Simulation summary

wurtzite GaN with Ca on 25% of the cation sites and Zr on 25% of the cation sites, stress-free, one quasi-random Ga24Ca12Zr12N48 cell, uniform polarization reversal through the layered hexagonal structure by r²SCAN+rVV10 → volume per cation site (at the transition state) 26.53 Å³, c/a ratio (at the transition state) 1.305, computed band gap (at the transition state) 1.49 eV